Calculated properties

PBEsol predicts that monoclinic HfWO$_5$ in Pm (under biaxial strain of -3% in the (010) plane) has a first-shell W bond distance (max.) of 1.976 angstrom and a lattice strain Δd/d$_0$ of the (010) planes of 0.271 %.
PBE+D3(BJ) gives monoclinic NbWS$_4$ in Cm (+2.4% uniaxial strain parallel to [001]) a first-shell W bond distance (max.) of 2.428 angstrom and an average transverse strain of -0.399 %.